DFT results

GGA-PBEsol gives ZnIn₂SiN₄ [I4̄2m] (lattice fixed to that of ZnIn₂GeN₄) (remark: without LO-TO splitting) a highest Γ-point phonon frequency of 719 cm⁻¹.